Computed values

## bare Ni(111), reaction CoCp(CO)2 → Co(C5H5)(CO)* + CO* (dissociative adsorption), 0.83 nm² cell
r2SCAN+rVV10 results
TS bond length of the Co–C bond that is cleaved: 2.15 Å
lower bound on the imaginary mode frequency at the first-order saddle point: 64 cm⁻¹